Simulation summary

When Ge₂In₂STe₄ in P3̄m1 is calculated with LDA (VWN), the density of states within about 0.2 eV of the Fermi level is 0.247 states/eV per atom.